r²SCAN gives BaMgSe2O8 [R-3] (remark: doubtful) a hole effective mass m_h* harmonically averaged over directions of 2.797 m₀.

r²SCAN predicts that the (010) surface of TiRu6Al5 [Cmmm] (12.7 Å film) has an average nearest-neighbour interatomic distance of 2.569 Å, a slab thickness d between the centres of the outermost atoms of 10.55 Å and a smallest interatomic separation of 2.552 Å.